Q: What does DFT-PBE give for orthorhombic RuIrNiCu (Pmm2) (-1.5% axial strain in the [100] direction)?
A: The V/N is 12.8 Å3/atom.

Q: What does HSE06@PBE give for a 2D form of Sb<sub>2</sub>Se<sub>2</sub>Te?
A: The electron affinity χ is 4.50 eV.

Q: What does DFT-PBEsol give for monoclinic Sc<sub>2</sub>GeSiO<sub>7</sub> (Cm)?
A: The hole eff. mass (directional harmonic avg.) is 3.024 m_0.

Task: estimate the DFT-PBE result for tetragonal Ba<sub>2</sub>ZrTiO<sub>6</sub> (P4mm) (relaxed from the Cm phase) (remark: without LO-TO splitting).
Answer: highest phonon wavenumber at q = 0 (without LO–TO splitting) 725 cm⁻¹